{"formula": "dehydrated amorphous SiO2 with strained, exposed Si sites and 1.4 free OH/nm²", "case": "C atom (in C9H17N2Zr; bonded to H, 2 C and Zr; one of 5 alike) of reacted ZrCp(NMe2)3 (split into C9H17N2Zr (on O) and C2H6N (on Si)), surface coverage 0.69 nm⁻²", "xc": "r²SCAN+rVV10", "remark": "one small patch, and a learned potential made the glass; the surface is metastable, as it has a lower form; other products may be lower", "C-H bond distance [angstrom]": 1.08, "shortest C–C bond [angstrom]": 1.41, "largest bonded C–C distance [angstrom]": 1.42, "C-Zr bond distance [angstrom]": 2.58, "vertical position with respect to the top non-H surface atom prior to adsorption [angstrom]": 2.2}